Calculated properties

Ta on Hf's site near the interface of monoclinic HfO2(001) on amorphous SiO2, interface 2, 1.0 Å deep in monoclinic HfO<sub>2</sub>, 7 bonds to O by HSE06 (remark: one site in one model; shallow levels aren't counted) → stable charge state with the Fermi level at the VBM of monoclinic HfO<sub>2</sub> 1 e, q<sub>stable</sub> (E<sub>F</sub> at CBM of m-HfO<sub>2</sub>) -1 e